1. ordered Ga<sub>2.5</sub>Al<sub>0.5</sub>N<sub>2</sub>Sb in P3m1, no. 156: BEEF-vdW E<sub>form</sub> -0.26 eV atom⁻¹
2. CaB2ZrS3O3 in P1: r2SCAN calculated energy gap 2.54 eV
3. CaGa2P2O7 in R32: r2SCAN (remark: without LO-TO splitting) highest Γ-point phonon frequency 1018 cm⁻¹
4. trivanadium silicide (V<sub>3</sub>Si) in P4/mmm, no. 123: AM05 calculated energy gap 0.00 eV; vs experimental value: V3Si (phase not stated): band gap = 0 eV (a metal, no gap)